| Formula | Space group | System | Theory | Remark | Result |
|---|---|---|---|---|---|
| Mg₂Hg₃STe₄ | Cm | - | PBEsol+D3(BJ) | doubtful: it includes the strain energy of another functional's geometry | ΔEf -0.39 eV atom⁻¹ |
| Ti₂HfCN₂ | P3m1 | +2% biaxial strain in the (0001) plane | WC | - | calculated band gap Eg 0.00 eV |